r2SCAN+rVV10 predicts that a (1 0 0)-oriented B1 CrN surface (remark: the crystal distorts in a learned potential) has a semilocal electron affinity of 3.64 eV and a semilocal ionisation energy of 3.92 eV.
r2SCAN gives Cu3ReSi8P12 in P1 a bulk modulus of 104 GPa.
r2SCAN+rVV10 predicts that V2ZrCaO8 in C2/c has a density of 3.95 g/cm³, an energy above competing phases of -30 meV/atom and a cohesive energy of 6.52 eV/atom.
r2SCAN+rVV10 predicts that CdCu2SiSe3S in Cm has a formation energy of -0.50 eV/atom.
r2SCAN predicts that AlCaB3O7 in Cmme has a shear modulus of 130 GPa and a Young's modulus of 319 GPa.
a search for surface states (r2SCAN) predicts that wurtzite GaP in P6_3mc (remark: may differ on a face or cut of like energy) has a theoretical reach of empty surface states into the gap of 0.13 eV, a theoretical reach of filled surface states into the gap of 0.00 eV and a theoretical part of the gap that surface states fill of 0.13 eV.
HSEsol predicts that In8Ag8Te15S in C2 has a net magnetic moment of 0.00 μB/atom.
r2SCAN+U gives Ta5Li7O16 in P1 (NSP calculation) a formation energy of -2.88 eV/atom.
r2SCAN gives Na2Ir2O7 in Imma a volume of 12.1 Å³/atom.
r2SCAN gives Zn5Au7La in Imm2 a net magnetic moment of 0.00 μB/atom.
r2SCAN gives a neutral O vacancy in Ca6MoO8 in Fm-3m a change of the net moment by a vacancy of 2 μB.
r2SCAN+rVV10 predicts that a (0 1 1)-oriented Hf2Sb3Te surface in Pnnm has a work function of 4.65 eV.
r2SCAN gives a (1 1 0)-oriented ZrSi2O6 surface in C2/c (remark: about 1.4 eV more on a face of like energy) a semilocal electron affinity of 1.84 eV and a semilocal ionisation energy of 7.42 eV.
r2SCAN gives YNa3Si2O7 in P6_3 a net magnetic moment of 0.00 μB/atom.
the study of doping limits (r2SCAN, against HSE06's band edges) predicts that Ca3N2 in C2/m has a n-type doping limit below the conduction-band bottom of 0.33 eV, a p-type doping limit above the valence-band top of 0.55 eV and a lower doping limit of 0.33 eV.
r2SCAN gives a (1 0 0)-oriented ZnSc3N surface in Pm-3m a surface energy of 1.46 J/m2.
G0W0 from r2SCAN predicts that LaAsSe4 in P-1 has a theoretical band gap by G0W0 of 1.33 eV.
r2SCAN gives a (1 0 2)-oriented Ni5ThSi3 surface in Pnma (NSP calculation) a surface energy of 1.99 J/m2.
r2SCAN+rVV10 predicts that a (0 1 1)-oriented Al3GaN4 surface in Pm has a surface energy of 2.49 J/m2.
HSE06 predicts that TlRbSe3 in Cmc2_1 has a theoretical band gap of 1.23 eV.
r2SCAN+rVV10 gives Ag2HgGeSeS3 in P1 a shear modulus of 15 GPa and a Young's modulus of 40 GPa.
r2SCAN predicts that a (0 1 0)-oriented Ga2Pt2Mg surface in Pmmn has a surface energy of 1.06 J/m2.
r2SCAN+rVV10 gives LaRbSe2 in R-3m a net magnetic moment of 0.00 μB/atom.
r2SCAN predicts that FeVSb in F-43m has a density of 7.56 g/cm³, an energy above competing phases of 65 meV/atom, a cohesive energy of 4.07 eV/atom and a states at Fermi level of 0.22 per eV per atom.